Simulation summary

HSE06 ΔSCF on r2SCAN+rVV10 geometries gives an O atom (in C6H19BHfN3O2; bonded to H and B; accepting an H bond from O) of the adsorbed product of the step B-O-H* + Hf(NMe2)4 → B-O-Hf(NMe2)3* + HNMe2 (earlier: BCl3 binds at O-H and loses Cl as HCl, then H2O replaces the grafted group's Cl with OH, releasing HCl (twice)) on (101)-oriented α-cristobalite SiO₂ with a single-silanol surface concentration of 4.9 × 10¹⁴ cm⁻² (coverage 0.61 × 10¹⁴ cm⁻²) (remark: its lab check passed, but had no case like this; the product may have lower forms) an O 1s core-electron binding energy (CEBE) from the adsorbate-free substrate's vacuum level on a scale anchored to one measured line of 538.84 eV and a ΔBE(O 1s) vs. the substrate peak of 0.88 eV.